Computed values

ZnCr4V5 in P4/mmm, no. 123, (101) slab, 5.7 Å film by HSE12s → theoretical band gap 0.0 eV